Simulation summary

low-density amorphous InGaZnO4 (5.53 g/cm³), In atom (with a share of the trapped electrons; neighbours O at 2.11, 2.12 and 2.13 Å; nearest metal In at 2.68 Å; 2.64 Å from the defect) at an O vacancy holding one H (charge -1; as H on metal; the missing O was bonded to 1 In, 1 Ga and 1 Zn; nearest metals Ga at 1.8 Å, Zn at 1.9 Å, In at 2.6 Å, Ga at 2.8 Å and Ga at 3.4 Å) by r2SCAN (remark: such values missed their lab check, which had only other elements; a learned potential made the glass; metals trap two of the electrons, and in HSE06 such forms are almost never as stable as charge +1) → quadrupole coupling C_Q of ¹¹⁵In 320 MHz, field-gradient asymmetry η 0.80
gas-phase reaction Zn(OMe)2 + HF → ZnF(OMe) + MeOH by transition-state theory on CCSD(T)//PBE0-D3(BJ) (remark: not checked against measurements; the saddle lies below the separated products; the reactants first form a complex; the barrier from the reactants' complex may be much higher) → log10 of the rate per molecule in s⁻¹ under 100 Pa of the co-reactant (400 °C) 6.6
single Ag atom on freestanding monolayer 1H-WSe2 with an O_Se substitutional defect in the upper face by r²SCAN+rVV10 (remark: not checked against measurements) → barrier to pass through the sheet from where it lands (from above) 4.41 eV, barrier to pass through the sheet from where it lands (from below) 4.31 eV
SiF(OH) + F⁻ channel of DEA to gaseous SiF2(OH) by r²SCAN-D4//ωB97X-D3(BJ) (remark: not checked against measurements) → thermochemical threshold energy at 0 K 1.51 eV
4H-SiC (space group P63mc), manganese dopant on a silicon site, at the h site of Si, total magnetic moment 4 μ_B for q = -1 and 5 μ_B for q = -2 by HSE06 (remark: such values missed their lab check) → relaxation energy (charge -1, from the geometry of charge -2) 0.34 eV, Huang Rhys factor (charge -1, from the geometry of charge -2) 4.8, effective phonon energy (charge -1, along the -1/-2 configuration coordinate) 62 meV, relaxation energy (charge -2, from the geometry of charge -1) 0.37 eV, Huang Rhys factor (charge -2, from the geometry of charge -1) 5.0, effective phonon energy (charge -2, along the -1/-2 configuration coordinate) 66 meV
Si2N2O (space group Cmc21), phosphorus dopant on a silicon site neighboring hydrogen in an interstitial position, charge +1, spin 1/2, about C1 symmetry, nucleus: H with 2 O at 2.40 to 2.44 Å and 2 N at 2.52 to 2.54 Å, part of the defect and with the most spin by HSE06 (remark: this charge is never the stable one) → principal ¹H hyperfine value (smallest in size) 1419 MHz, principal ¹H hyperfine value (middle in size) 1420 MHz, principal ¹H hyperfine value (largest in size) 1422 MHz
t-HfO2 (101) slab in vacuum (P42/nmc, 3 cation layers), 3.6 x 3.6 x 5.2 Å reference cell for hkl, uncovered surfaces by r²SCAN+rVV10 (remark: the same calculation in HSE06 missed its lab check; the k-mesh can miss a band edge) → ionisation energy (from the bulk band edge, mean of both faces) 7.70 eV
Al7BN8 (space group Cm), zinc dopant on a boron site, atomically ordered alloy by r2SCAN → Bader charge of the Zn atom (defect charge -1) 1.10 e